{"compound": "BaHfSb₂", "space_group": "R-3m", "method": "r²SCAN+rVV10", "reflectance (450 nm) [%]": 38, "reflectance (550 nm) [%]": 34, "reflectance (633 nm) [%]": 42, "reflectance (650 nm) [%]": 43}
{"compound": "Cd₂S₄Si", "space_group": "I-42m", "method": "r²SCAN+rVV10", "nearest neighbours (Si–S) [Å]": 2.13, "nearest neighbours (Cd–S) [Å]": 2.53}
{"compound": "As₅PZn₈", "space_group": "F-43m", "method": "DFT-r2SCAN", "electrons per atom (filled shells, P 3p)": 4.6, "band centre from the Fermi level (filled shells, P 3p) [eV]": -2.83}
{"compound": "NbSSe₃Tl₃", "space_group": "R3m", "method": "r²SCAN+rVV10", "electrons per atom (filled shells, S 3p)": 4.5, "band centre from the valence band top (filled shells, S 3p) [eV]": -2.09}
{"compound": "CaEu₂O₆Sb", "space_group": "P2₁/c", "method": "DFT-r2SCAN", "formation energy [eV per atom]": -2.82}
{"compound": "Br₄Cl₂Cs₂Mn", "space_group": "I4/mmm", "method": "DFT-HSE06", "theoretical band gap [eV]": 1.19}
{"compound": "CeLa₂Rb₃S₆", "space_group": "C2/m", "method": "r²SCAN+rVV10", "electron density of states mass [m_e]": 1.4, "effective density of conduction states at 300 K [per cm³]": 4e+19, "distance to the next conduction band of its spin [eV]": 0.06, "distance to the conduction bottom of the other spin [eV]": 0.05, "hole density of states mass [m_e]": 19, "effective density of valence states at 300 K [per cm³]": 2.1e+21}
{"compound": "CuHO₅SeTl", "space_group": "P2₁/m", "method": "r²SCAN+U", "field gradient Vzz (Tl) [×10²¹ V/m²]": -11.6, "field gradient's asymmetry (Tl)": 0.19, "field gradient Vzz (Cu) [×10²¹ V/m²]": -17.3, "field gradient's asymmetry (Cu)": 0.62, "quadrupole coupling size (Cu) [MHz]": 92.0, "highest NQR line (Cu) [MHz]": 48.8}
{"compound": "CuLaNi₃Zn", "space_group": "P2/m", "method": "DFT-r2SCAN", "interband ε2 (0.5 eV)": 100, "interband ε2 (0.75 eV)": 76, "interband ε2 (1 eV)": 54, "interband ε2 (1.25 eV)": 38, "interband ε2 (1.5 eV)": 30, "interband ε2 (2 eV)": 18}
{"compound": "GdO₈V₂Yb", "space_group": "I-4m2", "method": "DFT-r2SCAN", "distance to the next valence band of its spin [eV]": 0.00}
{"compound": "Ca₂CoHfO₆", "space_group": "P2₁/c", "method": "r²SCAN+U", "mean Bader charge (Ca) [e]": 1.60, "mean Bader charge (Co) [e]": 1.74, "mean Bader charge (Hf) [e]": 2.63, "mean Bader charge (O) [e]": -1.26}
{"compound": "AcCr₄Se₈", "space_group": "R-3m", "method": "r²SCAN+rVV10", "mean Bader basin volume (Cr) [Å³]": 10.5, "mean Bader basin volume (Ac) [Å³]": 26.8, "mean Bader basin volume (Se) [Å³]": 31.8}